{"formula": "Si", "case": "substitutional Bi next to a Si self-interstitial, total spin moment of 0 μB in the +1 charge state and 1 μB in the 0 charge state, with a metastable structure in the +1 charge state", "xc": "r2SCAN meta-GGA", "remark": "it has rearranged away from the named sites; such energies were too low in their lab check", "vertical emission energy if radiative (electron capture at charge +1) [eV]": 0.65, "vertical photoionization energy (electron release from charge 0) [eV]": 0.72, "vertical emission energy if radiative (hole capture at charge 0) [eV]": 0.05, "vertical photoionization energy (hole release from charge +1) [eV]": 0.12}
{"formula": "zinc-blende GaAs", "sg": "F-43m", "case": "Si on As's site next to a vacancy of As, net spin 0 μB at charge +2 and 1 μB at charge +1", "xc": "HISS", "remark": "one charge is never the lowest (negative U); such values missed their lab check", "vertical emission energy if radiative (electron capture at charge +2) [eV]": 0.73, "vertical photoionization energy (electron release from charge +1) [eV]": 1.66, "vertical emission energy if radiative (hole capture at charge +1) [eV]": 0.06, "vertical photoionization energy (hole release from charge +2) [eV]": 0.99}
{"formula": "Ga1 N1", "case": "Fe-for-Ga substitution next to F at an interstitial site, total spin moment of 3 μB in the +1 charge state and 4 μB in the 0 charge state, with a metastable structure in the +1 charge state", "xc": "r2SCAN meta-GGA", "remark": "the same atoms are lower as another defect; the pair isn't bound at some charges; one charge would lose its carrier to a band; such energies were too low in their lab check", "vertical emission energy if radiative (electron capture at charge +1) [eV]": 2.17, "vertical photoionization energy (hole release from charge +1) [eV]": 0.20}
{"formula": "Hf1 O4 Zr1", "sg": "#7", "case": "Rh-for-Hf substitution, total spin moment of 0 μB in the -3 charge state and 1 μB in the -4 charge state, with a metastable structure in the -3 charge state", "xc": "r2SCAN meta-GGA", "remark": "it has rearranged away from the named sites; one charge is never the lowest (negative U); the host also self-traps holes; such energies were too low in their lab check", "vertical emission energy if radiative (hole capture at charge -4) [eV]": 2.43}
{"formula": "monoclinic HfO₂", "case": "Nb-for-Hf substitution next to H at an interstitial site, total spin moment of 1 μB in the +1 charge state and 0 μB in the 0 charge state, with a metastable structure in the +1 charge state", "xc": "HSE06 hybrid DFT", "remark": "a lower electronic state was found; the host also self-traps holes; such energies were too low in their lab check", "vertical emission energy if radiative (hole capture at charge 0) [eV]": 0.70}
{"formula": "low quartz (SiO₂)", "case": "As-for-Si substitution next to a Zr-for-Si substitution, net magnetization 0 μB (q = +1), 1 μB (q = 0)", "xc": "r2SCAN meta-GGA", "remark": "one charge is never the lowest (negative U); such energies were too low in their lab check", "vertical emission energy if radiative (electron capture at charge +1) [eV]": 0.82, "vertical photoionization energy (electron release from charge 0) [eV]": 6.11, "vertical emission energy if radiative (hole capture at charge 0) [eV]": 0.50, "vertical photoionization energy (hole release from charge +1) [eV]": 5.79}
{"formula": "cuprite (Cu₂O)", "case": "Zn-for-Cu substitution, net magnetization 0 μB (q = +1), 1 μB (q = 0)", "xc": "DD-r2SCAN", "remark": "such values missed their lab check", "vertical emission energy if radiative (electron capture at charge +1) [eV]": 0.52, "vertical photoionization energy (electron release from charge 0) [eV]": 1.14, "vertical emission energy if radiative (hole capture at charge 0) [eV]": 1.01, "vertical photoionization energy (hole release from charge +1) [eV]": 1.63}
{"formula": "sapphire (Al₂O₃)", "case": "O vacancy next to an O vacancy, net magnetization 1 μB (q = +3), 0 μB (q = +2)", "xc": "HISS", "remark": "one charge is never the lowest (negative U); a lower electronic state was found; the pair isn't bound at some charges; such values missed their lab check", "vertical emission energy if radiative (electron capture at charge +3) [eV]": 4.56, "vertical photoionization energy (electron release from charge +2) [eV]": 7.50, "vertical emission energy if radiative (hole capture at charge +2) [eV]": 1.94, "vertical photoionization energy (hole release from charge +3) [eV]": 4.89}